DFT results

Task: estimate the DD-PBE0 result for missing oxygen atom in a low-density amorphous InGaZnO₄ network of 5.24 g/cm³ (N = 168 atoms, sample 1, EF − E_CBM = 0, with respect to ½O₂) (remark: a learned potential made the glass; not checked against measurements).
Answer: site-minimum formation energy, charge +2 3.91 eV and site-minimum formation energy, charge 0 2.47 eV